With r2SCAN+rVV10, we obtain for anatase TiO$_{2}$ co-doped with 1 Sc and 1 P on Ti sites per 8 formula units (configuration: lowest energy found, stress: zero, space group: Cm, axes: ideal anatase with a ≤ b) (remark: not checked against measurements) a lattice constant a of 3.618 Å, a lattice constant b of 3.761 Å, a lattice constant c of 9.940 Å, a volume per formula unit of 33.81 Å³ and a largest deviation of a cell angle from 90° of 0.2 degrees. With PBE0-D3(BJ)/SMD//B3LYP-D4, we obtain for the aqueous cleavage of the Si-O bond of Si(OSiH3)2(OH)-OH (a cluster model of SiO2) by F⁻ (3 further explicit waters, etchant at 1 mol/L, associative path) (remark: this method missed its lab check) a Gibbs energy barrier at 25 °C (largest rise from the reactants or any minimum reached first) of 88.0 kJ/mol and a log10 of the Eyring rate per bond in s⁻¹ (25 °C, 1 mol/L of etchant) of -2.6.